Simulation summary

Within r2SCAN, SiGeS4 (space group Pc) (2 + 2 superlattice) is found to have a volume of 23.2 Å³ per atom.